{"formula": "alpha-quartz SiO2", "sg": "P3221", "case": "F on O's site next to a vacancy of O, net spin 1 μB at charge +2 and 0 μB at charge +1, in a metastable form at charge +2", "xc": "HISS", "remark": "one charge is never the lowest (negative U); the pair isn't bound at some charges; such values missed their lab check", "vertical transition energy for radiative electron capture, initial charge state +2 [eV]": 5.21, "E_opt (vertical), hole photoionization to the valence band from charge +2 [eV]": 3.76}
{"formula": "bare (100)-oriented copper surface", "case": "ordered monolayer of the phosphonic acid C11H23O3P (R-PO(OH)2 → RPO3H* + ½ H2, R = undec-10-enyl), Γ = 5.26 molecules nm⁻², 2/cell", "xc": "rev-vdW-DF2", "remark": "this kind of calculation missed its lab check; such tilts were far too large; a proton has passed between the heads, so the equation gives their average form", "average inclination of the tails to the substrate normal [deg]": 24.5}